Crystal  Symmetry  Case  Functional  Remark  Result
YSc7N8  P2/m  -4.5% biaxial strain in the (001) plane, other dimensions held  DFT (PBEsol)  -  strain-induced change in total energy 84.93 meV per atom; ⟨σ∥⟩ (tension positive) -28.32 GPa
ordered In0.5Ga0.5Sb  P3m1  shear strain of +1.5% between the [11-20] and [1-100] directions  hybrid DFT (HSE06)  doubtful: it includes the strain energy of another functional's geometry  strain-induced change in total energy 0.578 meV per atom
Sc3In2AlN6  C2/m  +3% equibiaxial strain in (001)  PET-OMat-S (machine-learned potential)  -  strain-induced change in total energy 24.25 meV per atom; ⟨σ∥⟩ (tension positive) 10.73 GPa
Pb3S2Se  I4/mmm  +0.5% biaxial strain in the (001) plane  DFT (PBEsol)  -  strain-induced change in total energy 0.586 meV per atom; ⟨σ∥⟩ (tension positive) 0.753 GPa
BaPbHf2O6  P4/mmm  +5.4% shear strain between [100] and [001]  MACE-MPA-0 (machine-learned potential)  -  strain-induced change in total energy 10.62 meV per atom; shear stress component 4.304 GPa
kesterite-type CZTSe  -  uniaxial strain ε = -3% along [001]  DFT (PBE)  -  strain-induced change in total energy 2.869 meV per atom; uniaxial stress (tension positive) -1.197 GPa
Ni3Au3Sn2  Pm  -0.5% biaxial strain in the (001) plane  DFT (PBE)  -  strain-induced change in total energy 0.280 meV per atom; ⟨σ∥⟩ (tension positive) -0.468 GPa
SiCO4  P2  +4.5% biaxial strain in the (001) plane  DFT (PBEsol)  -  strain-induced change in total energy 23.27 meV per atom; ⟨σ∥⟩ (tension positive) 8.367 GPa